Calculations on Ga2S2Te (space group I41md, no. 109) with DFT (LDA) yield a mean atomic volume of 24.4 A^3/atom. Calculations on W2IrCu (space group Cmmm) with PET-MAD-S 1.6 (machine-learned potential) (remark: without LO-TO splitting) yield an ω_max(Γ) of 210 cm⁻¹. With r²SCAN+D3(BJ), we obtain for ZrSn2S3Se3 (space group P3m1) a frequency of the lowest Γ-point optical mode (negative values denote imaginary frequencies) of 21.33 cm⁻¹. With DFT-PBEsol, we obtain for ordered In0.25Ga0.75P (space group Pm, no. 6) (remark: without LO-TO splitting) an ω_max(Γ) of 379 cm⁻¹. As measured, SiSe2 (Ibam) has a density of 3.65 g/cm³. With DFT-PBEsol, we obtain for SiSe2 (space group I-42d, no. 122) a crystallographic density D_x of 4.040 g cm⁻³, a mean nearest-neighbor separation of 2.294 angstrom, a lattice constant a of 5.806 angstrom, a lattice constant c of 9.074 angstrom and a ⟨d⟩ from the Si site to its 4 NNs of 2.294 angstrom. Calculations on AgCu3In2 (space group P3m1) with DFT-r2SCAN yield a formation energy per atom of 0.20 eV atom⁻¹. With DFT-HSE06, we obtain for CaAg4Sb2 (space group R-3m) a calculated band gap of 0.00 eV. With EAM (force field), we obtain for Ag2Au2Al (space group C2/m) a mean atomic volume of 16.8 A^3/atom. With DFT-HSE06, we obtain for CoNiCu2 (space group I-4m2) (remark: doubtful: the cells may be in different spin or electronic states, so their differences needn't come from the stated change) a mean atomic volume of 12.1 A^3/atom. With DFT-PBEsol, we obtain for V2MoO8 (space group Cmm2) (+2% biaxial strain in the (001) plane, other dimensions held) (remark: without LO-TO splitting) an ω_max(Γ) of 960 cm⁻¹. Calculations on B19 TiAu martensite (biaxially strained by -1% in the (100) plane) with DFT (LDA) (remark: doubtful) yield a ΔE vs. the undeformed cell of 3.535 meV per atom and an average in-plane stress (tensile positive) of -3.154 GPa. Calculations on W2TiMoTe8 (space group P-6m2, no. 187) (uniaxial [11-20] strain of +0.75%) with r²SCAN+rVV10 yield a frequency of the lowest Γ-point optical mode (negative values denote imaginary frequencies) of 13.94 cm⁻¹. With DFT-PBEsol, we obtain for CaSiF6 (space group Fm-3m, no. 225) a mean electronic dielectric constant ε_∞ of 1.849, a directionally averaged long-wavelength refractive index of 1.360 and an extraordinary minus ordinary refractive index of 0.000. Calculations on ZrNbMo2N4 (space group Pmm2, no. 25) with DFT-PBEsol yield a bulk elastic modulus of 337 GPa. Calculations on In4NAs3 (space group R3m, no. 160) (biaxially strained by -0.8% in the (0001) plane) with PET-OMat-S (machine-learned potential) (remark: without LO-TO splitting) yield an ω_max(Γ) of 465 cm⁻¹. With PET-MAD-S 1.6 (machine-learned potential), we obtain for PbZn3TeSe3 (space group Pm, no. 6) a frequency of the lowest Γ-point optical mode (negative values denote imaginary frequencies) of 38.74 cm⁻¹. Calculations on Al2ZnSnN4 (space group Pm) with MACE-MPA-0+D3(BJ) (machine-learned potential) yield a mean atomic volume of 12.1 A^3/atom. With r²SCAN+rVV10, we obtain for TiMnTe4 (space group P-3m1, no. 164) (remark: without LO-TO splitting) an ω_max(Γ) of 271 cm⁻¹. With rev-vdW-DF2, we obtain for AsSeCl (space group P3m1, no. 156) a harmonic average of the effective mass of holes over crystal directions of 0.784 mₑ, a Voigt–Reuss–Hill shear modulus of 18.39 GPa, a VRH-averaged elastic modulus E of 45.97 GPa, an elastic stiffness constant C11 of 85.77 GPa and an elastic stiffness constant C12 of 23.30 GPa. Calculations on CoGa2Al6 (space group P-62m, no. 189) with DFT-HSE06 yield a calculated band gap of 0.00 eV. With DFT-r2SCAN, we obtain for Ta2W4Mo (space group R-3m, no. 166) (uniaxial [0001] strain of +1.6%) a frequency of the lowest Γ-point optical mode (negative values denote imaginary frequencies) of 131.3 cm⁻¹. With SevenNet-0 (machine-learned potential), we obtain for ordered Ba0.25Sr0.75ClI (space group I4mm, no. 107) a formation energy per atom of -2.20 eV atom⁻¹. With DFT-HSE06, we obtain for Al3NAs2 (space group I-4m2, no. 119) a calculated smallest valence-to-conduction band gap at the same k-point of 0.981 eV. Calculations on ZrInAl2 (space group I-4m2, no. 119) with DFT-HSE06 yield a Debye temperature from elastic constants of 456.9 K. Calculations on ordered Sn0.25Ge0.125Si0.625 (space group R3m, no. 160) with PET-OMat-S (machine-learned potential) yield a formation energy per atom of 0.14 eV atom⁻¹. With DFT-r2SCAN, we obtain for ordered Mg0.5Zn0.5O (space group P-3m1, no. 164) (uniaxial [0001] strain of +1%) a lattice constant a of 2.989 angstrom, a lattice constant c of 14.83 angstrom, a crystallographic density D_x of 5.282 g cm⁻³, a mean nearest-neighbor separation of 2.116 angstrom, a smallest first-neighbour distance of oxygen of 2.097 angstrom and a longest O bond length in the first coordination shell of 2.145 angstrom. Calculations on CaPdZnGe (space group R3m, no. 160) with DFT-r2SCAN yield a resistivity–mean free path product in the basal plane of 13.49 10⁻¹⁶ Ω m² and a product of resistivity and electron mean free path along the c direction of 17.49 10⁻¹⁶ Ω m². Calculations on Ag2AsS3 (space group Imm2) (-3% biaxial strain in the (100) plane) with PET-OMat-S (machine-learned potential) yield a frequency of the lowest Γ-point optical mode (negative values denote imaginary frequencies) of 41.08 cm⁻¹. Calculations on BaSrMg4Ag6 (space group P6/mmm) (+4.5% biaxial strain in the (10-10) plane, other dimensions held) with DFT-PBEsol yield an electronic density of states near the Fermi level (within about 0.4 eV) of 0.481 states/eV per atom and an average in-plane stress (tensile positive) of 4.457 GPa. Calculations on ScHfAl (space group P4/nmm, no. 129) with DFT-r2SCAN yield an ab-plane electron-phonon resistivity at 300 K of 58.77 uOhm cm, a c-axis resistivity due to electron-phonon scattering at 300 K of 112.0 uOhm cm, an electron-phonon mass enhancement parameter λ of 0.607 and an electron mean free path at 300 K of 2.983 nm. Calculations on ZrTaW2Si2 (space group Fmm2, no. 42) with MACE-MPA-0 (machine-learned potential) yield a bulk elastic modulus of 229 GPa. Calculations on PbSn5Se6 (space group C2/m, no. 12) (under +2.4% shear between [001] and [010]) with HISS yield a calculated band gap of 0.00 eV.